compound  case  theory  remark  ¹⁴N quadrupole coupling constant e²qQ/h [MHz]  net spin within the atom's Voronoi cell [electrons]
beta-Si$_{3}$N$_{4}$  Ge$_{N}$ center, charge -2, spin 1/2, on the N site with 3 Si at a mean 1.74 Å, about Cs symmetry, nucleus: N with 3 Si at 1.72 to 1.76 Å, 3.09 Å from the atom with the most spin  r²SCAN on HSE06 geometries  this charge is never the stable one  -2.27  0.059